First-principles data

According to r²SCAN on r²SCAN+rVV10 geometries, a surface Ga atom (bonded to 4 O, and to F of the adsorbate; 2.2 Å below the adsorbate-free surface's top heavy atom) beside intact adsorbed SiF4 on clean amorphous InGaZnO₄ (adsorbed at an areal density of 0.86/nm²) (remark: one small patch, and a learned potential made the glass) has a Bader charge on Ga in the ground state of 1.97 e and a QTAIM charge of Ga in the presence of the core hole, including the hole's charge of 2.36 e. According to DFT-r2SCAN, the Si_Ga–Hᵢ center in monoclinic Ga₂O₃ (Ga site (4 × O, 1.84–1.87 Å), q = 0) has a Bader atomic charge at a single Ga site (distance to defect centre: 3.2 Å) of 1.99 e, a Bader atomic charge at a single Ga site (distance to defect centre: 3.6 Å) of 1.99 e, a Bader atomic charge at a single O site (distance to defect centre: 3.6 Å) of -1.31 e, a Bader atomic charge at a single Ga site (distance to defect centre: 3.7 Å) of 1.91 e, a Bader atomic charge at a single Ga site (distance to defect centre: 3.8 Å) of 1.91 e and a Bader atomic charge at a single Ga site (distance to defect centre: 4.2 Å) of 1.99 e. According to DFT-r2SCAN, the As_N–Gaᵢ center in GaN (q = +1) has a Bader atomic charge at a single Ga site (distance to defect centre: 3.3 Å) of 1.62 e, a Bader atomic charge at a single Ga site (distance to defect centre: 3.5 Å) of 1.47 e, a Bader atomic charge at a single N site (distance to defect centre: 3.5 Å) of -1.62 e, an average net Bader charge of 2 gallium atoms at a distance of 3.7 Å from the defect centre of 1.62 e, a Bader atomic charge at a single N site (distance to defect centre: 3.9 Å) of -1.60 e and a Bader atomic charge at a single N site (distance to defect centre: 4.1 Å) of -1.61 e.